First-principles data

Calculations on a 4-layer MoS2 nanosheet with mixed stacking (AbA BcB CbC BaB) (sites lettered from the bottom, anions in capitals) with HSE06-D3(BJ) on r2SCAN+rVV10 geometries (remark: not checked against measurements) yield a change in electrostatic potential from the bottom vacuum to the top vacuum of -101.6 mV and a 2D polarization P_z (+z upward, normal to the layers) of -0.900 pC/m.